Q: What does r2SCAN+rVV10 give for RbSn2Sb2 (space group C2/m)?
A: The net magnetic moment μ is 0.0 Bohr magnetons per atom.

Task: estimate the r²SCAN result for tetragonal Ba₂Cu₂CoO₂S₂ (space group I4/mmm, no. 139).
Answer: net magnetic moment μ 0.0 Bohr magnetons per atom

Q: What does r²SCAN give for tetragonal ZnNi₂O₄ (space group I4₁/amd, no. 141) (remark: the magnetic order is undecided)?
A: The net magnetic moment μ is 0.3 Bohr magnetons per atom.

Task: estimate the r²SCAN result for triclinic Bi₆OsO₁₂ (space group P-1, no. 2) (remark: the magnetic order is undecided).
Answer: net magnetic moment μ 0.0 Bohr magnetons per atom

Q: What does HSE06 give for La3Sc5O12 (space group Ia-3d)?
A: The net magnetic moment μ is 0.0 Bohr magnetons per atom.

Task: estimate the r²SCAN result for hexagonal Sc₂O₂Se (space group P6₃/mmc, no. 194).
Answer: net magnetic moment μ 0.0 Bohr magnetons per atom

Q: What does r²SCAN give for trigonal ordered Mg₀.₂₅Zn₀.₇₅O (space group P3m1, no. 156)?
A: The net magnetic moment μ is 0.0 Bohr magnetons per atom.

Q: What does r²SCAN give for Hf3C2S (space group P63/mmc)?
A: The net magnetic moment μ is 0.0 Bohr magnetons per atom.

Q: What does r²SCAN give for tetragonal Ba₂LaCu₂TaO₈ (space group P4/mmm, no. 123)?
A: The net magnetic moment μ is 0.0 Bohr magnetons per atom.

Q: What does r²SCAN give for tetragonal NbPd₆Tl (space group P4/mmm, no. 123)?
A: The net magnetic moment μ is 0.0 Bohr magnetons per atom.

Q: What does r²SCAN give for rhombohedral Li₃ScO₃ (space group R-3, no. 148)?
A: The net magnetic moment μ is 0.0 Bohr magnetons per atom.

Task: estimate the r2SCAN+rVV10 result for monoclinic Sc₅AsTe₅ (space group C2/m, no. 12).
Answer: net magnetic moment μ 0.0 Bohr magnetons per atom